DFT results

Calculations on a Ga atom (neighbours O at 1.80, 1.84 and 1.93 Å; H at 1.65 Å; nearest metal Zn at 3.05 Å; 1.65 Å from the defect) at an O vacancy holding one H (charge +1; as H on metal; the missing O was bonded to 1 In, 1 Ga and 2 Zn; nearest metals Ga at 1.9 Å, Zn at 2.1 Å, Zn at 2.5 Å, In at 2.6 Å and Ga at 3.5 Å) in amorphous InGaZnO4 (cooled at 3 K/ps) with HSE06 on r2SCAN geometries (remark: such values missed their lab check; a learned potential made the glass) yield a C_Q(⁷¹Ga) of -16.9 MHz and a quadrupolar asymmetry of 0.16. Calculations on a Ga atom (bonded to 6 O; 3.99 Å from the defect) at an O vacancy (charge 0; the missing O was bonded to 3 Ga; nearest metals Ga at 1.2 Å, Ga at 1.9 Å, Ga at 2.5 Å, Ga at 3.3 Å and Ga at 3.4 Å) in am-Ga₂O₃ with r2SCAN (remark: such values missed their lab check; a learned potential made the glass; includes a lasting rearrangement of the glass) yield a C_Q(⁷¹Ga) of -18.5 MHz and a quadrupolar asymmetry of 0.86.